| compound | space group | case | functional | remark | result |
|---|---|---|---|---|---|
| SiGe | No. 166 | +2% biaxial (0001) strain at constant perpendicular cell length | Tersoff (force field) | - | elastic strain energy 11.13 meV/atom; average of the two in-plane principal stresses (tension taken as positive) 4.014 GPa |
| MnP-type NiGe | - | under biaxial strain of -3.6% in the (001) plane | MACE-MPA-0 (machine-learned potential) | - | elastic strain energy 20.98 meV/atom; average of the two in-plane principal stresses (tension taken as positive) -6.722 GPa |
| Hg6S2SeTe3 | Cm | -2% biaxial strain in the (001) plane | MACE-MPA-0+D3(BJ) (machine-learned potential) | - | elastic strain energy 3.268 meV/atom; average of the two in-plane principal stresses (tension taken as positive) -0.852 GPa |
| WMo$_{3}$S$_{8}$ | No. 44 | under biaxial strain of -1.5% in the (010) plane | MACE-MPA-0+D3(BJ) (machine-learned potential) | - | elastic strain energy 9.475 meV/atom; average of the two in-plane principal stresses (tension taken as positive) -5.864 GPa |
| hexagonal-diamond Ge | P63/mmc | -2.4% biaxial strain in the (10-10) plane, other dimensions held | optB86b-vdW | - | elastic strain energy 14.50 meV/atom; average of the two in-plane principal stresses (tension taken as positive) -4.148 GPa |
| Ti$_{2}$Ta$_{2}$NbCo$_{5}$ | No. 123 | +3% biaxial (110) strain at constant perpendicular cell length | DFT (PBE) | doubtful | elastic strain energy 30.26 meV/atom |
| Ge6SSe2Te3 | C2 | +0.5% biaxial strain in the (001) plane | MACE-MPA-0 (machine-learned potential) | - | elastic strain energy 0.168 meV/atom; average of the two in-plane principal stresses (tension taken as positive) 0.212 GPa |
| Cd8SSe7 | Pm | +2.25% shear strain between [100] and [001] | PET-OMAD-S+D3(BJ) (machine-learned potential) | - | elastic strain energy 0.534 meV/atom; shearing stress (τ) 0.274 GPa |
| In$_{4}$S$_{3}$Se$_{3}$ | No. 155 | under biaxial strain of -3.6% in the (10-10) plane | DFT (PBE) | - | elastic strain energy 16.20 meV/atom; average of the two in-plane principal stresses (tension taken as positive) -2.801 GPa |
| CdCoBr$_{4}$ | - | free-standing 2D crystal, biaxially strained in plane by -2% | DFT (PBE) | doubtful | elastic strain energy 4.883 meV/atom |
| NaMgP | P63mc | +2.25% biaxial strain in the (0001) plane | PET-MAD-S 1.6 (machine-learned potential) | - | elastic strain energy 9.441 meV/atom; average of the two in-plane principal stresses (tension taken as positive) 2.581 GPa |
| In$_{3}$GaTeSe$_{3}$ | No. 156 | under +2.25% shear between [11-20] and [1-100] | optB88-vdW | - | elastic strain energy 0.997 meV/atom; shearing stress (τ) 0.455 GPa |
| NaYAsBr | No. 123 | under biaxial strain of -2% in the (001) plane | optB88-vdW | - | elastic strain energy 10.23 meV/atom; average of the two in-plane principal stresses (tension taken as positive) -3.451 GPa |
| GaAlSb$_{2}$ | No. 156 | uniaxially strained by +0.5% along [1-100] | DFT-LDA | - | elastic strain energy 0.171 meV/atom; uniaxial stress (+ tensile, − compressive) 0.424 GPa |
| NaScMn$_{4}$As$_{4}$ | No. 12 | under biaxial strain of -1% in the (010) plane | MACE-MPA-0 (machine-learned potential) | - | elastic strain energy 1.010 meV/atom; average of the two in-plane principal stresses (tension taken as positive) -1.006 GPa |
| alpha-quartz SiO2 | P3221 | +2.4% biaxial strain in the (0001) plane, other dimensions held | DFT (PBEsol) | - | elastic strain energy 2.467 meV/atom; average of the two in-plane principal stresses (tension taken as positive) 1.593 GPa |
| In$_{2}$PbP$_{2}$ | No. 63 | uniaxially strained by +0.8% along [100] | DFT (PBEsol) | - | elastic strain energy 0.515 meV/atom; uniaxial stress (+ tensile, − compressive) 0.950 GPa |
| Li2RhPtGa4 | R-3m | +2% biaxial strain in the (0001) plane, other dimensions held | CHGNet 0.3.0 (machine-learned potential) | - | elastic strain energy 7.000 meV/atom; average of the two in-plane principal stresses (tension taken as positive) 3.453 GPa |
| Fe$_{5}$Co$_{4}$Ni | No. 65 | +2.4% biaxial (001) strain at constant perpendicular cell length | PET-OMat-S (machine-learned potential) | - | elastic strain energy 14.21 meV/atom; average of the two in-plane principal stresses (tension taken as positive) 7.913 GPa |
| MgCdGeSiO$_{6}$ | No. 146 | +3% biaxial (0001) strain at constant perpendicular cell length | PET-MAD-S 1.6 (machine-learned potential) | - | elastic strain energy 28.25 meV/atom; average of the two in-plane principal stresses (tension taken as positive) 14.18 GPa |
| SrCaCd$_{4}$Sb$_{4}$ | No. 164 | under biaxial strain of +0.5% in the (0001) plane | WC | doubtful: it includes the strain energy of another functional's geometry | elastic strain energy 0.448 meV/atom |
| InGa2N3 | Cmc21 | -1.5% uniaxial strain along [100], other dimensions held | GFN1-xTB (tight binding) | - | elastic strain energy 1.563 meV/atom; uniaxial stress (+ tensile, − compressive) -2.389 GPa |
| GeC | No. 156 | under biaxial strain of -4.5% in the (0001) plane | GFN1-xTB (tight binding) | - | elastic strain energy 66.25 meV/atom; average of the two in-plane principal stresses (tension taken as positive) -20.41 GPa |
| Pt5NiGe2Si2 | Cm | -2% biaxial strain in the (001) plane | DFT (PBE) | doubtful: it includes the strain energy of another functional's geometry | elastic strain energy 30.69 meV/atom |